Calculated properties

With r2SCAN, we obtain for Ba3Gd(BO3)3 (No. 148) a boron 2p occupation number per atom of 1.1, an occupied B 2p band centre relative to the VBM of -3.98 eV, an oxygen 2p occupation number per atom of 5.1 and an occupied O 2p band centre relative to the VBM of -2.36 eV.

Calculations on RbKYb2P2 (No. 99) with HSE06 yield a computed band gap of 1.49 eV.

With HSE06, we obtain for ZnBr2 (I41/acd) a computed band gap of 4.52 eV.

With r2SCAN+U, we obtain for Sr3Mn2VO9 (No. 13) a first-order pressure coefficient of the electronic gap of -24.1 meV/GPa, a computed bandgap volume deformation potential αV of 3.69 eV, a computed logarithmic volume derivative of the minimum direct bandgap of 3.50 eV, a relative change in magnetic moment per unit volumetric strain, (dM/M)/(dV/V) of 0.44 and a bulk modulus of 153 GPa.

Calculations on Mg3AgBi (No. 11) with r2SCAN yield an absorption cross section per unit volume of a small sphere in water from 400 to 700 nm of 13 μm²/μm³ and an absorption cross section per unit volume of a small sphere in water from 700 to 1350 nm of 4.7 μm²/μm³.

Calculations on Ca8Ir2Ag (Cm) with r2SCAN yield an unscreened plasma frequency of 2.16 eV, an rms band velocity at the Fermi level of 3.28 ×10⁵ m/s, a ρ0 × λ of 37.1 ×10⁻¹⁶ Ω m², a min. plasma freq. of 1.98 eV, a largest intraband plasma frequency of 2.46 eV and a ρλ product along the best axis of 28.1 ×10⁻¹⁶ Ω m².

Calculations on HfV(PO4)3 (No. 161) with r2SCAN yield a principal EFG component Vzz at the Hf site of 14.3 ×10²¹ V/m², an EFG asymmetry (Hf) of 0.00, a Hf NQCC (absolute value) of 1161 MHz, a highest nuclear quadrupole resonance frequency of hafnium of 249 MHz, a principal EFG component Vzz at the V site of 0.157 ×10²¹ V/m² and an EFG asymmetry (V) of 0.00.

With r2SCAN, we obtain for La11Y5O24 (C2) a lanthanum 5d occupation number per atom of 1.2, an occupied La 5d band centre relative to the VBM of -1.81 eV, a lanthanum 4f occupation number per atom of 0.2, an occupied La 4f band centre relative to the VBM of -0.97 eV, an yttrium 4d occupation number per atom of 1.1 and an occupied Y 4d band centre relative to the VBM of -1.79 eV.

With r2SCAN, we obtain for Sc2Zr2Ag (No. 139) a width of the energy range where the principal components of Re ε differ in sign of 0.00 eV and an average interband ε₂ between 800 and 2500 nm of 45.

Calculations on Hf4CN (I41md) with r2SCAN yield a B0 of 194 GPa.

With r2SCAN, we obtain for La4NiPd3 (No. 25) an absorption cross section per unit volume of a small sphere in water from 400 to 700 nm of 18 μm²/μm³ and an absorption cross section per unit volume of a small sphere in water from 700 to 1350 nm of 6.9 μm²/μm³.

With r2SCAN+rVV10, we obtain for WO2IBr (Cc) a NN W–O separation of 1.76 Å, a NN W–Br separation of 2.48 Å and a NN W–I separation of 2.68 Å.

Calculations on Hf2Co2Zn (Immm) with r2SCAN yield a formation energy from the elements of -0.29 eV atom⁻¹.

With r2SCAN+rVV10, we obtain for CsPb3Br7 (No. 12) a shear elastic modulus of 9.8 GPa, a Young's modulus (Y) of 26.0 GPa, a Poisson's coefficient ν of 0.32, a ρ of 5.81 g/cm3, a bulk modulus of 22.2 GPa and an elastic anisotropy (universal index) of 1.8.

Calculations on MgMn2C (P63/mmc) with r2SCAN yield a ħω_p (intraband, unscreened) of 2.83 eV, a minimum Drude plasma frequency over polarization directions of 1.44 eV, a lowest volume plasmon energy Ep of 12.06 eV, a −ε1/ε2 at 633 nm of 0.03, a solar absorptance of an opaque sample of 46 % and a luminous transmittance of a 10 nm thick film of 31 %.

Calculations on Rb3NpSe4 (No. 13) with r2SCAN+rVV10 yield a mean Bader atomic volume of rubidium of 29.8 Å³, a mean Bader atomic volume of neptunium of 20.2 Å³ and a mean Bader atomic volume of selenium of 41.3 Å³.

With r2SCAN, we obtain for Ti2VCo (No. 123) a C11 of 214 GPa, a C12 of 68.8 GPa, a C13 of 90.5 GPa, a C33 of 231 GPa, a C44 of 73.4 GPa and a C66 of 55.4 GPa.

Calculations on CaMg2Al9 (No. 166) with r2SCAN yield a formation energy from the elements of -0.07 eV atom⁻¹.

Calculations on CaNiAgGe (P4/nmm) with r2SCAN yield a Fermi-level DOS projected onto Ca 3d orbitals (per eV per Ca atom) of 0.49, a Fermi-level DOS projected onto Ni 3d orbitals (per eV per Ni atom) of 0.78, a Fermi-level DOS projected onto Ag 4d orbitals (per eV per Ag atom) of 0.034, a Fermi-level DOS projected onto Ge 4s orbitals (per eV per Ge atom) of 0.048 and a Fermi-level DOS projected onto Ge 4p orbitals (per eV per Ge atom) of 0.62.

With r2SCAN+U shifted to the HSE06 gap, we obtain for manganese sulphate (No. 31) a long-wavelength refractive index of 1.69, an electronic part of the relative permittivity (εel) of 2.86, a refractive index at 589 nm of 1.71, a long-wavelength birefringence of 0.020, a refractive-index anisotropy at 589 nm of 0.020 and an Abbe number of 68.

Calculations on Co5Ir2 (No. 12) with r2SCAN yield a Fermi-level density of states g(EF) in the presence of SOC of 0.77 per eV per atom and a cohesive energy including spin-orbit coupling of 5.10 eV atom⁻¹.

With r2SCAN+rVV10, we obtain for Rb4Np3PuSe8 (No. 166) a local magnetic moment on Np of 3.75 μB and a local magnetic moment on Pu of 4.89 μB.

With r2SCAN, we obtain for La2PdAu3Ge4 (P-4m2) an interband part of Im ε(ω) at a photon energy of 0.5 eV of 68, an interband part of Im ε(ω) at a photon energy of 0.75 eV of 38, an interband part of Im ε(ω) at a photon energy of 1 eV of 26, an interband part of Im ε(ω) at a photon energy of 1.25 eV of 18, an interband part of Im ε(ω) at a photon energy of 1.5 eV of 18 and an interband part of Im ε(ω) at a photon energy of 2 eV of 19.

With r2SCAN, we obtain for Ta3Nb2W3 (No. 71) a C44 of 40.6 GPa, a C55 of 66.2 GPa and a C66 of 82.2 GPa.